Calculated properties

According to SevenNet-l3i5 (machine-learned potential), Hf<sub>2</sub>CS [#160] has a lowest zone-center optical phonon frequency (negative if imaginary) of 101.6 cm⁻¹.
At the hybrid DFT (HSE06) level, Al<sub>5</sub>N<sub>2</sub>P<sub>3</sub> [#160] shows a lowest zone-center optical phonon frequency (negative if imaginary) of 77.92 cm⁻¹.
At the DFT (r2SCAN) level, Ta3W2 [R-3m] shows a lowest zone-center optical phonon frequency (negative if imaginary) of 144.6 cm⁻¹.
At the DFT (PBEsol) level, BaMgAsBr [P4/nmm] (+2% biaxial strain in the (110) plane, other dimensions held) shows a lowest zone-center optical phonon frequency (negative if imaginary) of 34.31 cm⁻¹, an average high-frequency dielectric constant of 7.282 and a direction-averaged n(0) of 2.699.
At the SevenNet-0 (machine-learned potential) level, CoIn2 [P4/mmm] shows a lowest zone-center optical phonon frequency (negative if imaginary) of 53.70 cm⁻¹.
According to PET-OMat-S (machine-learned potential), NaAgAu<sub>2</sub>Se<sub>2</sub> [#12] has a lowest zone-center optical phonon frequency (negative if imaginary) of -52.69 cm⁻¹.
According to DFT (PBEsol), SrPd<sub>2</sub>Ga [#166] has a lowest zone-center optical phonon frequency (negative if imaginary) of 77.57 cm⁻¹, a basal-plane resistivity due to electron-phonon scattering at room temperature of 8.786 μΩ cm, an e-ph resistivity at room temperature (I ∥ c) of 41.26 μΩ cm, an electron-phonon mass enhancement parameter λ of 0.365 and an electronic mean free path ℓ at room temperature of 9.537 nm.
According to DFT (r2SCAN), hexagonal LiO (shear strain of +4.5% between the [0001] and [11-20] directions) has a lowest zone-center optical phonon frequency (negative if imaginary) of 133.1 cm⁻¹, an average high-frequency dielectric constant of 2.879 and a direction-averaged n(0) of 1.697.
At the DFT (PBEsol) level, Ti<sub>2</sub>P<sub>2</sub>TeSe [#44] shows a lowest zone-center optical phonon frequency (negative if imaginary) of 128.2 cm⁻¹.
At the HSE06+D3(BJ) level, Na2PtI6 [R-3] (+3% uniaxial strain along [11-20], other dimensions held) shows a lowest zone-center optical phonon frequency (negative if imaginary) of 36.94 cm⁻¹.
According to PET-OMat-S (machine-learned potential), Mg<sub>2</sub>Pd<sub>3</sub>Ga [#164] has a lowest zone-center optical phonon frequency (negative if imaginary) of 91.20 cm⁻¹.
At the PET-OMat-S (machine-learned potential) level, ZnSnS<sub>2</sub> [#12] shows a lowest zone-center optical phonon frequency (negative if imaginary) of -143.0 cm⁻¹.
At the DFT (r2SCAN) level, Mg<sub>2</sub>Zn<sub>3</sub>STe<sub>4</sub> [#160] shows a lowest zone-center optical phonon frequency (negative if imaginary) of 30.53 cm⁻¹, an average high-frequency dielectric constant of 6.359 and a direction-averaged n(0) of 2.522.
At the DFT (PBEsol) level, IrRuGe<sub>4</sub> [#123] shows a lowest zone-center optical phonon frequency (negative if imaginary) of 81.82 cm⁻¹.
At the PET-OMAD-S (machine-learned potential) level, VPd<sub>2</sub>Au [#123] shows a lowest zone-center optical phonon frequency (negative if imaginary) of 77.12 cm⁻¹.
According to DFT (PBEsol), CdHgS<sub>2</sub> [#5] (+2.4% biaxial (010) strain at constant perpendicular cell length) has a lowest zone-center optical phonon frequency (negative if imaginary) of 29.29 cm⁻¹.
At the DFT (r2SCAN) level, LuScAs2O8 [I-4m2] (+4.5% shear strain between [001] and [100]) shows a lowest zone-center optical phonon frequency (negative if imaginary) of 90.04 cm⁻¹, an average high-frequency dielectric constant of 3.645 and a direction-averaged n(0) of 1.909.
According to DFT (PBEsol), GaAl<sub>5</sub>N<sub>6</sub> [#156] has a lowest zone-center optical phonon frequency (negative if imaginary) of 96.71 cm⁻¹, a directionally averaged lattice thermal conductivity κ<sub>L</sub> at room temperature of 130.6 W/m-K, a phonon thermal conductivity κ<sub>ph</sub> in the plane normal to c at room temperature of 166.4 W/m-K and an average lattice thermal conductivity of the isotopically pure crystal at room temperature of 134.5 W/m-K.
At the DFT (r2SCAN) level, Mg<sub>4</sub>IrCu [#97] (at a pressure of 10 GPa) shows a lowest zone-center optical phonon frequency (negative if imaginary) of 124.0 cm⁻¹.
According to PET-MAD-S 1.6 (machine-learned potential), Mg<sub>4</sub>HgO<sub>5</sub> [#12] has a lowest zone-center optical phonon frequency (negative if imaginary) of 82.87 cm⁻¹, a directionally averaged lattice thermal conductivity κ<sub>L</sub> at room temperature of 3.862 W/m-K and an average lattice thermal conductivity of the isotopically pure crystal at room temperature of 3.898 W/m-K.
At the DFT (PBEsol) level, NaAsS2 [C2/c] shows a lowest zone-center optical phonon frequency (negative if imaginary) of 62.70 cm⁻¹.
According to DFT (r2SCAN), MgTlBiCl<sub>6</sub> [#149] (+2.4% biaxial (11-20) strain at constant perpendicular cell length) has a lowest zone-center optical phonon frequency (negative if imaginary) of 31.34 cm⁻¹, an average high-frequency dielectric constant of 3.152 and a direction-averaged n(0) of 1.776.
At the DFT (r2SCAN) level, alpha-LaS<sub>2</sub> shows a lowest zone-center optical phonon frequency (negative if imaginary) of 67.82 cm⁻¹, a directionally averaged lattice thermal conductivity κ<sub>L</sub> at room temperature of 3.109 W/m-K and an average lattice thermal conductivity of the isotopically pure crystal at room temperature of 3.119 W/m-K.
According to DFT (PBEsol), L12 VRh<sub>3</sub> (-1.2% [001] uniaxial strain) has a lowest zone-center optical phonon frequency (negative if imaginary) of 133.8 cm⁻¹.